First-principles data

When gaseous CHF2I (name: difluoroiodomethane) is calculated with B2GP-PLYP-D3(BJ)//ωB97X-D3(BJ) (remark: not checked against measurements), the electron affinity (adiabatic, anion in loosely held pieces) is 1.20 eV.
When gaseous HfF2(NMe2)2 (name: bis(dimethylamido)difluorohafnium) is calculated with PBE0-D3(BJ)//ωB97X-D3(BJ) (remark: not checked against measurements; the ion is at best metastable; a dipole-bound anion wouldn't show in this basis), the electron affinity E(optimized neutral) − E(optimized anion) is -0.18 eV.
When gaseous SiF3(OSiMe3) (name: trifluoro(trimethylsiloxy)silane) is calculated with ωB97M-V//ωB97X-D3(BJ) (remark: not checked against measurements; the ion is at best metastable; a dipole-bound anion wouldn't show in this basis), the electron affinity E(optimized neutral) − E(optimized anion) is -0.68 eV.
When gaseous GaMe2(NHtBu) (name: (tert-butylamido)dimethylgallium) is calculated with r²SCAN-D4//ωB97X-D3(BJ) (remark: not checked against measurements; the ion is at best metastable), the electron affinity E(optimized neutral) − E(optimized anion) is -0.07 eV and the vertical photodetachment energy of the anion is 0.69 eV.
We ran r²SCAN-D4//ωB97X-D3(BJ) on gaseous Os(OH)3 (name: trihydroxoosmium) (remark: not checked against measurements; a ground state's spin is unsure) and found that its electron affinity E(optimized neutral) − E(optimized anion) is 1.01 eV and its vertical photodetachment energy of the anion is 1.11 eV.
We ran CCSD(T)//ωB97X-D3(BJ) on gaseous GaMe(NH2)2 (name: diamido(methyl)gallium) (remark: not checked against measurements; the ion is at best metastable) and found that its electron affinity E(optimized neutral) − E(optimized anion) is -0.29 eV and its vertical photodetachment energy of the anion is 0.35 eV.
When gaseous GeF(NH2)3 (name: triaminofluorogermane) is calculated with ωB97M-V//ωB97X-D3(BJ) (remark: not checked against measurements; the ion is at best metastable), the electron affinity E(optimized neutral) − E(optimized anion) is -0.46 eV and the vertical photodetachment energy of the anion is 1.69 eV.
We ran ωB97M-V//ωB97X-D3(BJ) on gaseous ClO3 (name: chlorine trioxide) and found that its electron affinity E(optimized neutral) − E(optimized anion) is 4.12 eV.
When gaseous Zr(OMe)4(OH2) (name: aquatetramethoxozirconium) is calculated with B2GP-PLYP-D3(BJ)//ωB97X-D3(BJ) (remark: not checked against measurements; the ion is at best metastable), the electron affinity (adiabatic, anion in loosely held pieces) is -0.43 eV and the anion VDE (anion is a weakly bound complex of fragments) is 1.37 eV.
When gaseous LaClBr (name: bromochlorolanthanum) is calculated with ωB97M-V//ωB97X-D3(BJ) (remark: not checked against measurements), the electron affinity E(optimized neutral) − E(optimized anion) is 1.34 eV.
When gaseous Rh(EtCp)2 (name: bis(ethylcyclopentadienyl)rhodium) is calculated with ωB97M-V//ωB97X-D3(BJ) (remark: not checked against measurements; a ground state's spin is unsure), the electron affinity E(optimized neutral) − E(optimized anion) is 0.28 eV and the vertical photodetachment energy of the anion is 0.97 eV.
We ran ωB97M-V//ωB97X-D3(BJ) on gaseous ZnH(OMe) (name: hydrido(methoxo)zinc) (remark: not checked against measurements; the ion is at best metastable) and found that its electron affinity E(optimized neutral) − E(optimized anion) is -0.10 eV and its vertical photodetachment energy of the anion is 0.77 eV.
We ran r²SCAN-D4//ωB97X-D3(BJ) on gaseous SiMe2F (name: fluorodimethylsilicon) (remark: this method's mean absolute error is over its lab check's limit) and found that its electron affinity E(optimized neutral) − E(optimized anion) is 0.95 eV.
We ran B2GP-PLYP-D3(BJ)//ωB97X-D3(BJ) on gaseous CF3Cl (name: chlorotrifluoromethane) (remark: not checked against measurements) and found that its adiabatic electron affinity with substantial bond lengthening in the anion is 0.45 eV.
When gaseous CoCp(OH2) (name: aqua(cyclopentadienyl)cobalt) is calculated with B2GP-PLYP-D3(BJ)//ωB97X-D3(BJ) (remark: not checked against measurements; spin-contaminated), the adiabatic electron affinity (rearranged anion) is 0.79 eV and the VDE of the anion after isomerisation is 1.33 eV.
When gaseous HfCl2(NiPr2) (name: dichloro(diisopropylamido)hafnium) is calculated with ωB97M-V//ωB97X-D3(BJ) (remark: not checked against measurements), the electron affinity E(optimized neutral) − E(optimized anion) is 0.82 eV.
We ran ωB97M-V//ωB97X-D3(BJ) on gaseous LuBr (name: lutetium monobromide) (remark: not checked against measurements; includes a large, rough spin-orbit shift; more diffuse functions might bind the anion more) and found that its electron affinity E(optimized neutral) − E(optimized anion) is 0.24 eV and its vertical photodetachment energy of the anion is 0.24 eV.
We ran B2GP-PLYP-D3(BJ)//ωB97X-D3(BJ) on gaseous Nb(O)Me (name: methyloxoniobium) (remark: not checked against measurements; a ground state's spin is unsure) and found that its electron affinity E(optimized neutral) − E(optimized anion) is 0.89 eV and its vertical photodetachment energy of the anion is 1.02 eV.
When gaseous BCl3(NMe3) (name: trichloro(trimethylamine)boron) is calculated with B2GP-PLYP-D3(BJ)//ωB97X-D3(BJ) (remark: not checked against measurements; the ion is at best metastable; a dipole-bound anion wouldn't show in this basis), the electron affinity (adiabatic, anion in loosely held pieces) is -0.67 eV.
When gaseous SiHClBr2 (name: dibromochlorosilane) is calculated with CCSD(T)//ωB97X-D3(BJ) (remark: not checked against measurements), the electron affinity E(optimized neutral) − E(optimized anion) is 0.79 eV and the vertical photodetachment energy of the anion is 2.66 eV.
When gaseous AlH3(thf) (name: trihydrido(tetrahydrofuran)aluminium) is calculated with CCSD(T)//ωB97X-D3(BJ) (remark: not checked against measurements; the ion is at best metastable; a dipole-bound anion wouldn't show in this basis), the electron affinity (adiabatic, anion in loosely held pieces) is -0.45 eV.
When gaseous C5H7N2 (SMILES [CH2]n1[c-][n+](C)cc1) is calculated with ωB97M-V//ωB97X-D3(BJ) (remark: not checked against measurements), the electron affinity E(optimized neutral) − E(optimized anion) is 0.33 eV.
We ran r²SCAN-D4//ωB97X-D3(BJ) on gaseous GaH(NMe2)2 (name: bis(dimethylamido)hydridogallium) (remark: not checked against measurements; the ion is at best metastable) and found that its electron affinity E(optimized neutral) − E(optimized anion) is 0.14 eV and its vertical photodetachment energy of the anion is 1.21 eV.
We ran r²SCAN-D4//ωB97X-D3(BJ) on gaseous C2F3 (name: trifluorovinyl radical) (remark: this method's mean absolute error is over its lab check's limit) and found that its electron affinity E(optimized neutral) − E(optimized anion) is 2.10 eV.
We ran PBE0-D3(BJ)//ωB97X-D3(BJ) on gaseous C2H (name: ethynyl radical) (remark: this method's mean absolute error is over its lab check's limit) and found that its electron affinity E(optimized neutral) − E(optimized anion) is 2.93 eV.
When gaseous SbI2 (name: antimony diiodide) is calculated with PBE0-D3(BJ)//ωB97X-D3(BJ) (remark: not checked against measurements; a ground state's spin is unsure), the electron affinity E(optimized neutral) − E(optimized anion) is 2.14 eV.
We ran B2GP-PLYP-D3(BJ)//ωB97X-D3(BJ) on gaseous SiH2(nBu) (name: butyldihydridosilicon) and found that its electron affinity E(optimized neutral) − E(optimized anion) is 1.13 eV.
We ran r²SCAN-D4//ωB97X-D3(BJ) on gaseous SO2Cl2 (name: sulfuryl chloride) (remark: this method's mean absolute error is over its lab check's limit) and found that its electron affinity E(optimized neutral) − E(optimized anion) is 2.96 eV.
We ran ωB97M-V//ωB97X-D3(BJ) on gaseous CH3CHSH (remark: not checked against measurements) and found that its electron affinity E(optimized neutral) − E(optimized anion) is 0.49 eV.
We ran r²SCAN-D4//ωB97X-D3(BJ) on gaseous C6H5I (name: iodobenzene) (remark: not checked against measurements) and found that its electron affinity E(optimized neutral) − E(optimized anion) is 0.63 eV and its vertical photodetachment energy of the anion is 2.05 eV.
We ran B2GP-PLYP-D3(BJ)//ωB97X-D3(BJ) on gaseous Te(iPr)2 (name: diisopropyltellurium) (remark: not checked against measurements; the ion is at best metastable) and found that its electron affinity (adiabatic, anion in loosely held pieces) is -0.14 eV and its anion VDE (anion is a weakly bound complex of fragments) is 1.84 eV.
We ran ωB97M-V//ωB97X-D3(BJ) on gaseous [AlMe2Cl]2 (name: chlorodimethylaluminium dimer) (remark: not checked against measurements) and found that its adiabatic electron affinity (rearranged anion) is 0.28 eV.